formula, functional, d(N–H) at the transition state for the bond being cleaved [Å], modulus of the imaginary harmonic frequency of the transition structure on a rigid slab [cm^-1], net Bader charge of the adsorbate at the transition state [e], ZPVE correction to the forward barrier height [eV]
reaction Ta(NH3)Cp2* → Ta(NH2)Cp2* + H* on N-terminated ε-TaN(10-11), rev-vdW-DF2, 1.40, 1441, -1.02, -0.17